DFT results

scalar-relativistic PBE0 run on free pair of neutral chlorine and mercury atoms, pair energy minus the sum of the isolated-atom energies, lowest state found (remark: not checked against measurements) finished: potential energy of interaction with the atoms 0.7 Å apart = 643.7 eV, potential energy of interaction with the atoms 0.8 Å apart = 387.1 eV, potential energy of interaction with the atoms 0.9 Å apart = 237.3 eV, potential energy of interaction with the atoms 1 Å apart = 149.4 eV, potential energy of interaction with the atoms 1.1 Å apart = 96.32 eV, potential energy of interaction with the atoms 1.2 Å apart = 62.89 eV
r2SCAN+rVV10 run on AlMeCl2 adsorbed on amorphous Al2O3 with 7.2 OH per nm², non-dissociative adsorption, θ = 0.90 nm⁻² (remark: not checked against measurements; one small patch, and a learned potential made the glass; counts from the monomer, though the vapour can be largely dimers; the surface is metastable, as it has a lower form) finished: adsorption energy, negative when adsorption is favourable = -2.48 eV
ωB97M-V//ωB97X-D3(BJ) run on gaseous SnMe(OMe)3, name: trimethoxo(methyl)tin finished: weight of O-centered 2p orbitals in the vertical-ionization hole orbital = 78 %, weight of H-centered 1s orbitals in the vertical-ionization hole orbital = 14 %, weight of C-centered 2p orbitals in the vertical-ionization hole orbital = 7 %, RMS radius of the orbital vacated by vertical ionization = 1.8 Å
ωB97M-V/SMD//B3LYP-D4 with 12 explicit outer waters run on aqueous equilibrium [HfF5(H2O)2]⁻ + F⁻ ⇌ [HfF6]²⁻ + 2 H2O (remark: this method missed its lab check; the method's mean absolute error on like measurements is 1.8 log units) finished: common logarithm of the equilibrium binding constant at 25 °C = 2.1, standard reaction free energy ΔG° at 25 °C = -11.8 kJ mol⁻¹
LAK on r2SCAN geometries run on amorphous multicomponent oxide with In, Ga and Zn cations in a mole ratio of 1:3:2, Ga atom (bonded to 4 O at 1.79 to 1.93 Å), undefected host, quenched structure no. 3 (remark: such values missed their lab check; a learned potential made the glass) finished: C_Q(⁷¹Ga) = -22.0 MHz
LAK on r2SCAN geometries run on amorphous indium zinc oxide with an atomic In:Zn ratio of 1:1, In atom (neighbours O at 2.15, 2.19, 2.20, 2.21, 2.21 and 2.29 Å; nearest metal Zn at 2.98 Å; 5.6 Å from the defect) at an O vacancy (charge +1; the missing O was bonded to 2 In and 1 Zn; nearest metals In at 2.0 Å, Zn at 2.1 Å, In at 2.3 Å, In at 3.1 Å and Zn at 3.8 Å) (remark: not checked against measurements; a learned potential made the glass; it may ionize in a larger cell; the isotropic part lacks core polarization; this form is never the stable one in HSE06) finished: A_iso(¹¹⁵In) = 51.7 MHz, principal ¹¹⁵In hyperfine coupling constant of least magnitude = 50.1 MHz, intermediate-magnitude principal value of the ¹¹⁵In hyperfine tensor = 50.3 MHz, strongest principal hyperfine coupling to the indium-115 nucleus = 54.7 MHz
ωB97M-V//ωB97X-D3(BJ) run on gas-phase dissociative electron attachment e⁻ + WPhCl5 → WCl5 + Ph⁻ (remark: not checked against measurements; far from the other functionals) finished: thermochemical threshold Eth(0 K) = 0.14 eV
r²SCAN run on Σ3 (44-5)/(-2-27) ATGB with a [1-10] tilt axis in bcc-Mo finished: radius of the largest sphere that contains no nucleus = 2.06 Å
scalar-relativistic CCSD(T) run on an isolated pair of neutral Pd and Lu atoms, lowest electronic state found, relative to the separate atoms (remark: not checked against measurements) finished: potential energy of interaction with the atoms 1.4 Å apart = 29.87 eV, potential energy of interaction with the atoms 1.5 Å apart = 17.13 eV, potential energy of interaction with the atoms 1.6 Å apart = 9.056 eV, potential energy of interaction with the atoms 1.8 Å apart = 0.823 eV, potential energy of interaction with the atoms 2 Å apart = -2.261 eV, potential energy of interaction with the atoms 2.2 Å apart = -3.227 eV
rev-vdW-DF2 run on BH2OH_ads on ruthenium (0001) (remark: this method missed its lab check on binding energies) finished: adsorption free energy in the harmonic approximation at 200 °C and 10 Pa = -0.89 eV, adsorption free energy in the harmonic approximation at 300 °C and 10 Pa = -0.63 eV, adsorption free energy in the harmonic approximation at 400 °C and 10 Pa = -0.37 eV
r²SCAN run on V_O+H complex in a-InSnO with In:Sn = 9:1, H attached to both Sn (1.81 Å) and In (2.07 Å), 2.43 Å from the closest O, charge state q = +1 (remark: a learned potential made the glass; this method's wavenumbers just missed their lab check) finished: highest harmonic wavenumber of H = 1656 cm^-1, Bader net charge on hydrogen = -0.46 e
r2SCAN + Boltzmann transport with a constant mean free path run on AsCu3S4 in #215, cell and coordinates from the r²SCAN meta-GGA (remark: not checked against measurements) finished: transverse Lorentz-force magnetoresistance Δρ/ρ (mean over three axes, B × MFP = 100 T nm) = 1.6 %, transverse Lorentz-force magnetoresistance Δρ/ρ (mean over three axes, B × MFP = 1000 T nm) = 55 %, orbital contribution to the longitudinal magnetoresistance at Bλ = 100 T nm, averaged over x, y and z = 1.5 %, orbital contribution to the longitudinal magnetoresistance at Bλ = 1000 T nm, averaged over x, y and z = 28 %
r2SCAN on r2SCAN+rVV10 geometries run on x = 1.5 composition of a-SiOₓ modeled by Si44O66, reaction Si-Si + NH3 → Si-NH2 + H-Si of one molecule with one Si-Si bond, 3-bond average, typical sites (remark: barely checked against measurements; the glass is a bond-switching model; probably about 0.2 eV too low, to judge by coupled cluster on molecules; many such bonds gave no path; at some sites it includes the molecule's move from another atom, where it may react more easily) finished: energy barrier relative to the most stable pre-reaction complex at the bond = 3.08 eV
PBEsol ΔSCF on HSE06 geometries run on HfO2/SiO2 on Si(001) (model 2), O atom (bonded to 1 Si at 1.60 Å and 1 Hf at 1.96 Å with an angle of 146°; 0.7 Å into the amorphous HfO2 from the SiO2/HfO2 interface nearest the channel's lower face) in a stack (remark: atoms' shifts narrowly missed their lab check; one small model of the interface; includes this model's interface dipole) finished: O 1s core-level shift relative to the mean binding energy inside the amorphous SiO2 on the channel's top face = -1.81 eV, initial-state contribution to the O 1s core-level shift relative to the mean line position inside the amorphous SiO2 on the upper face of the channel = -1.29 eV, final-state contribution to the O 1s core-level shift relative to the mean line inside the amorphous SiO2 on the upper face of the channel = -0.52 eV
r²SCAN run on 180° DW on (100) in o-ZrO2 (Pca21), ε_biaxial = -2% in the plane perpendicular to the polar axis, tetragonal pattern preserved, polar layers in register (remark: not checked against measurements) finished: domain wall formation energy per unit area = 230.9 mJ/m², barrier for the whole wall to move one step, with oxygen staying in its cation tetrahedron = 50.7 mJ/m², polarization change across the domain wall, O staying in its cation tetrahedron = 118.0 μC cm⁻²
ωB97M(2)//PBE0-D3(BJ) run on gas-phase reaction AlH3 + H2S → AlH2(SH) + H2 (remark: not checked against measurements) finished: ΔH_rxn at 298 K = -102.9 kJ mol⁻¹
transition-state theory with Eckart tunneling on PW6B95-D3(BJ)//ωB97X-D3(BJ) run on the gas-phase addition OsO4 + HCl → OsO3(OH)Cl (remark: not checked against measurements; may be far slower at low pressure) finished: log10(k∞/cm³ molecule⁻¹ s⁻¹) at 100 °C = -25.1, log10(k∞/cm³ molecule⁻¹ s⁻¹) at 200 °C = -22.4, log10(k∞/cm³ molecule⁻¹ s⁻¹) at 300 °C = -20.7, log10(k∞/cm³ molecule⁻¹ s⁻¹) at 400 °C = -19.4
harmonic transition-state theory on rev-vdW-DF2 run on the reaction SiCl3N(CH3)2* → SiCl2N(CH3)2* + Cl* on Co/Si-terminated CoSi2(110) (remark: this method missed its lab check on barriers) finished: log10(kf/s⁻¹) at 200 °C = 7.1, log10(kf/s⁻¹) at 300 °C = 7.8, log10(kf/s⁻¹) at 400 °C = 8.3, log10 of the backward rate constant in site⁻¹ s⁻¹ at 300 °C and unit coverages = 0.6, log10 of the reaction probability per incident gas molecule at 300 °C = -3.8
ωB97M-V//ωB97X-D3(BJ) run on gaseous Cr(CO)3, name: tricarbonylchromium (remark: a ground state's spin is unsure) finished: C 2p character of the excess-electron orbital in the relaxed anion = 62 %, O 2p character of the excess-electron orbital in the relaxed anion = 20 %, proportion of the added electron's orbital lying outside the occupied shells of the free atoms at the optimized anion geometry = 18 %, root-mean-square radius of the excess electron's orbital at the optimized anion geometry = 2.4 Å
LAK + Landauer transport run on chlorine at a Σ3 (112)[1-10] symmetrical tilt grain boundary in face-centered cubic iridium, Ir-site substitution, solute areal density 1.38 nm⁻² (remark: the same calculation in r2SCAN missed its lab check on pure metals' clean boundaries; may not be converged) finished: ΔRA relative to the clean boundary = 0.056 fΩ m², RA = 0.659 fΩ m², mean reflection coefficient for electrons = 56.4 %, area-normalised Landauer conductance, G/A = 0.8554 ×10¹⁵ S/m²
HSE run on yttrium aluminum garnet (Y3Al5O12), Ge(Y) center finished: d_min(Ge–O), q = +1 = 1.94 Å, off-center distance of the Ge dopant, charge state +1 = 0.58 Å
r2SCAN+rVV10 run on amorphous SiO2 with 4.1 OH groups per square nanometer, reaction O-SiH3* + H2O → O-SiH2(OH)* + H2 (co-reactant's ligand exchange; following O-H* + SiH3(NiPr2) → O-SiH3* + HNiPr2; the grafted Si is bonded to one O of the surface), in-plane supercell area 1.45 nm² (remark: one patch of a glass that a learned potential made) finished: νi(TS), lower bound = 918 cm^-1
r2SCAN+rVV10 run on bare W(110) slab, reaction iPrOH → C3H7O* + H* (by C-H scission; iPrOH = isopropanol), in-plane cell area 1.13 nm² finished: C–H separation at the saddle point for the bond that breaks = 1.45 Å, lower bound for the imaginary normal-mode frequency of the first-order saddle point = 1096 cm^-1
HSE run on wurtzite zinc(II) oxide in #186, V(Zn) center, charge -1, spin 1/2, about Cs symmetry, nucleus: O with 3 Zn at 2.00 to 2.01 Å, with the most spin finished: principal component of A(¹⁷O) with the smallest absolute value = 69.1 MHz, principal component of A(¹⁷O) with the second-largest magnitude = 69.3 MHz, ¹⁷O HFC principal value Aii (greatest in magnitude) = -305 MHz, core-polarisation term of the isotropic ¹⁷O HFCC = 108 MHz
r2SCAN-D4//ωB97X-D3(BJ) run on gaseous PtBr4, name: platinum tetrabromide (remark: not checked against measurements) finished: first VDE of the corresponding monoanion = 4.41 eV
B3LYP-D4/C-PCM with no outer waters run on uncharged aqueous species [MnCl2(H2O)4], octahedrally coordinated, sextet spin state finished: highest harmonic vibrational frequency = 3830 cm^-1
r2SCAN+rVV10 run on wurtzite GaN doped with 8.33% Gd on the cation sites, (0001) layer biaxially strained by +3%, one quasi-random Ga44Gd4N48 structure, one polar domain (remark: not checked against measurements) finished: stress-form piezoelectric constant (e33) = 1.47 C m⁻², stress-form piezoelectric constant (e31) = -0.23 C m⁻², stress-form piezoelectric constant (e15) = -0.14 C m⁻², effective e31 of a clamped film = -0.70 C m⁻²
r2SCAN+rVV10 run on a-SiO2 with OH:Si = 1:6 (Si36O75H6 cell), reaction Si-O + NH3 → Si-NH2 + H-O of one molecule with one Si-O bond, one site chosen for a low-lying TS, d(Si–O) = 1.64 Å, ∠Si–O–Si = 120°, 4 O on the attacked Si, 2 Si on the leaving O (remark: barely checked against measurements; the glass is a bond-switching model; probably about 0.2 eV too low, to judge by coupled cluster on molecules) finished: E(TS) − E(free molecule) − E(empty glass) = 0.31 eV, energy barrier relative to the most stable pre-reaction complex at the bond = 0.90 eV
r2SCAN ΔSCF on r2SCAN+rVV10 geometries run on pristine (010) facet of Pnma NiSi (smallest lattice constant b), C atom (in CO; bonded to O, and to Ni of the surface) of reacted Cr(CO)6 (split into C5CrO5 (on Ni and Si) and CO (on Ni)), adsorbed at an areal density of 0.89/nm² (remark: not checked against measurements; the thin slab distorts; the surface is metastable, as it has a lower form; other products may be lower) finished: XPS chemical shift of C 1s vs. C bonded to O and Cr in the free Cr(CO)6 molecule, corrected by adding the adsorbate-free surface's work function = -2.70 eV, initial-state part of the C 1s shift (relative to C bonded to O and Cr in gaseous Cr(CO)6, after adding the adsorbate-free surface's work function) = -0.14 eV, final-state (screening) part of the C 1s shift (relative to C bonded to O and Cr in gaseous Cr(CO)6, after adding the adsorbate-free surface's work function) = -2.56 eV
r²SCAN run on low-density amorphous InGaZnO4 (5.53 g/cm³), Ga atom (bonded to 4 O; 3.96 Å from the defect) at interstitial H (charge +1; as a hydroxyl; nearest metals In at 2.7 Å, In at 2.7 Å, Ga at 2.9 Å, In at 3.6 Å and Ga at 4.0 Å) (remark: not checked against measurements; a learned potential made the glass; without the cell's charged background, about 0.2 eV higher per unit of positive charge; with the core hole its sign may differ) finished: initial-state chemical shift of the Ga 1s binding energy from its mean in the defect-free film = -0.11 eV, initial-state Ga 1s core-level shift (CLS) from the same atom's binding energy in the pristine structure = -0.12 eV
r2SCAN + T-matrix and Boltzmann transport run on diamond (carbon), Li(i) center, q = -1, n_def = 1 × 10²⁰ cm⁻³, no scattering by free carriers (remark: this method missed its lab check on dopants that give free carriers) finished: mean defect-induced phonon scattering rate at 4 THz = 0.24 ns⁻¹, mean defect-induced phonon scattering rate at 6 THz = 1.4 ns⁻¹, mean defect-induced phonon scattering rate at 8 THz = 5.2 ns⁻¹, mean defect-induced phonon scattering rate at 12 THz = 48 ns⁻¹, mean defect-induced phonon scattering rate at 16 THz = 160 ns⁻¹, mean defect-induced phonon scattering rate at 24 THz = 120 ns⁻¹
r2SCAN+rVV10//rev-vdW-DF2 run on decomposition of chemisorbed or physisorbed CH3NC to surface-bound CH2NC and H on Al/Co-terminated CoAl(110) (remark: not checked against measurements; the slab's lower magnetic state isn't used) finished: ΔEr (each adsorbed species calculated separately) = 0.21 eV